Simulation summary

| Formula | Space group | Case | Method | Remark | Result |
|---|---|---|---|---|---|
| rock-salt MgS(1 1 0) surface | Fm$\bar{3}$m, No. 225 | MgS-terminated, with MgS beneath, from the bulk band edges | r2SCAN | - | ionisation energy 5.7 eV |
| Suzuki-type CdCl$_{8}$Na$_{6}$ | - | Cd vacancy (VCd), growth conditions giving the lowest defect formation energy | r²SCAN with HSE06 band edges | - | charge-state +2 formation energy (E$_{F}$ at the VB maximum) 3.33 eV; charge-state +1 formation energy (E$_{F}$ at the VB maximum) 3.24 eV; charge-state -1 formation energy (E$_{F}$ at the VB maximum) 4.82 eV; charge-state -2 formation energy (E$_{F}$ at the VB maximum) 7.67 eV |
| orthorhombic S$_{2}$Si(1 0 0) surface | - | S-terminated, with Si beneath | r²SCAN+rVV10 | - | surface energy σ 0.1 J/m^2 |
| Ba$_{2}$LiN$_{4}$Re(1 0 0) surface | P2$_{1}$/m, No. 11 | terminated by 2 N, with Ba beneath, from the bulk band edges | HSE06 | - | electron affinity χ 2.1 eV |
| F$_{6}$MgV(1 0 1) surface | P$\bar{1}$, No. 2 | F-terminated, with 2 F beneath | r²SCAN+U | - | calculated E$_{gap}$ at the surface 1.11 eV |
| Cu$_{3}$STe$_{3}$V(11$\bar{2}$0) surface | R3m, No. 160 | terminated by Te (out of CuTe), with Cu (out of CuTe) and CuVTeS beneath, from the bulk band edges | r2SCAN | - | electron affinity χ 3.8 eV |
| ordered In$_{0.5}$Al$_{0.5}$N | Pmc2$_{1}$, No. 26 | N-on-In antisite defect (NIn) | r²SCAN with HSE06 band edges | - | transition level ε(+1/+2) measured from the VBM 0.67 eV; transition level ε(+1/+2) measured down from the CBM 1.83 eV; transition level ε(-1/0) measured from the VBM 2.02 eV; transition level ε(-1/0) measured down from the CBM 0.49 eV |
| ordered ZnTe$_{0.75}$Se$_{0.25}$ | P$\bar{4}$3m, No. 215 | Se-on-Zn antisite defect (SeZn) | DD-RSH-CAM | - | transition level ε(+1/+2) measured from the VBM 0.12 eV; transition level ε(+1/+2) measured down from the CBM 2.41 eV; transition level ε(0/+1) measured from the VBM 0.37 eV; transition level ε(0/+1) measured down from the CBM 2.16 eV; transition level ε(-2/0) measured from the VBM 1.73 eV; transition level ε(-2/0) measured down from the CBM 0.80 eV |
| BaGeZn(10$\bar{1}$2) surface | P6$_{3}$/mmc, No. 194 | ZnGe-terminated, with 2 Ba beneath | r2SCAN | - | surface energy σ 0.7 J/m^2 |
| baddeleyite-type HfO$_{2}$ | - | W at the Hf position (WHf) | r2SCAN | - | transition level ε(+1/+2) measured from the VBM 2.22 eV; transition level ε(0/+1) measured from the VBM 2.80 eV; transition level ε(-1/0) measured from the VBM 4.21 eV |
| FeGaGe | Fddd, No. 70 | neutral Ga vacancy (VGa), in the gallium-rich limit | r2SCAN | - | formation energy before relaxation 1.62 eV; variation of the total magnetic moment 0.1 μ_B |
| ordered Mg$_{0.5}$Zn$_{0.5}$S | P$\bar{4}$m2, No. 115 | Mg vacancy (VMg), growth conditions giving the lowest defect formation energy | r²SCAN with HSE06 band edges | further charges may be stable | charge-state +4 formation energy (E$_{F}$ at the VB maximum) 0.69 eV; charge-state +3 formation energy (E$_{F}$ at the VB maximum) 0.64 eV; charge-state +2 formation energy (E$_{F}$ at the VB maximum) 0.76 eV; charge-state 0 formation energy (E$_{F}$ at the VB maximum) 2.62 eV; charge-state -1 formation energy (E$_{F}$ at the VB maximum) 3.67 eV; charge-state -2 formation energy (E$_{F}$ at the VB maximum) 5.65 eV |
| Cu$_{2}$LiP$_{2}$Yb | P$\bar{3}$m1, No. 164 | - | r2SCAN | - | E$_{form}$ -0.8 eV/atom |
| B$_{6}$CaO$_{18}$SnSr$_{6}$(31$\bar{4}$2) surface | R$\bar{3}$, No. 148 | terminated by Sr (out of Sr$_{3}$B$_{3}$O$_{5}$), with O, half a plane of O, half a plane of O, Sr$_{2}$B$_{3}$O$_{5}$ (out of Sr$_{3}$B$_{3}$O$_{5}$) and O beneath | r2SCAN | - | calculated E$_{gap}$ at the surface 3.35 eV |
| Cd$_{2}$MgTe$_{3}$(3 3 $\bar{1}$) surface | Cc, No. 9 | Cd2MgTe3-terminated, with Cd2MgTe3 beneath, from the bulk band edges | r²SCAN+rVV10 | - | ionisation energy 5.8 eV |
| Ag$_{6}$O$_{8}$SSi | I4$_{1}$/amd, No. 141 | neutral O vacancy (VO), 16h site at (0, 0.07, 0.42), O-rich conditions | r2SCAN | - | formation energy before relaxation 2.97 eV; variation of the total magnetic moment 0.0 μ_B |
| CuKSe$_{3}$Zr | Cmcm, No. 63 | Zr vacancy (VZr), growth conditions giving the lowest defect formation energy | r²SCAN with HSE06 band edges | - | defect formation enthalpy with the Fermi energy at midgap 0.64 eV |
| ordered MgSe$_{0.5}$S$_{0.5}$ | R$\bar{3}$m, No. 166 | Cl at the S position (ClS) | HSE06 | - | transition level ε(0/+1) measured from the VBM 2.88 eV; transition level ε(0/+1) measured down from the CBM 0.02 eV |
| ordered Mg$_{0.75}$Zn$_{0.25}$O | Cmmm, No. 65 | O self-interstitial (O$_\text{i}$) | HSE06 | - | transition level ε(0/+1) measured from the VBM 0.39 eV; transition level ε(0/+1) measured down from the CBM 4.90 eV; transition level ε(-2/0) measured from the VBM 4.41 eV; transition level ε(-2/0) measured down from the CBM 0.88 eV |
| Ba$_{2}$O$_{16}$Zr$_{7}$ | R$\bar{3}$, No. 148 | Al at the Zr position (AlZr), Wyckoff site 18f, x = 0.0, y = 0.37, z = 0.88, optimal growth conditions for forming this defect | r²SCAN with HSE06 band edges | further charges may be stable | charge-state 0 formation energy (E$_{F}$ at the VB maximum) 2.40 eV; charge-state -1 formation energy (E$_{F}$ at the VB maximum) 3.51 eV |
| C$_{28}$H$_{28}$Br$_{2}$Cd$_{2}$N$_{4}$O$_{10}$(0 1 1) surface | P$\bar{1}$, No. 2 | H-terminated, with H and H beneath, from the bulk band edges | HSE06 | - | electron affinity χ 2.3 eV |
| MgV2O4 | I41/a | (101) surface, ending in half a plane of V over Mg | r²SCAN+U | - | surface energy σ 1.8 J/m^2 |
| ordered Cd$_{0.5}$Zn$_{0.5}$Se | I$\bar{4}$2d, No. 122 | Zn vacancy (VZn), growth conditions giving the lowest defect formation energy | r²SCAN+rVV10 with HSE06 band edges | further charges may be stable | charge-state +3 formation energy (E$_{F}$ at the VB maximum) 1.98 eV; charge-state +2 formation energy (E$_{F}$ at the VB maximum) 1.71 eV; charge-state 0 formation energy (E$_{F}$ at the VB maximum) 2.22 eV; charge-state -1 formation energy (E$_{F}$ at the VB maximum) 2.46 eV; charge-state -2 formation energy (E$_{F}$ at the VB maximum) 3.35 eV |
| CaGa2As2 | R-3m | interstitial H | HSE06 | - | transition level ε(-1/0) measured from the VBM 0.00 eV; transition level ε(-1/0) measured down from the CBM 0.40 eV |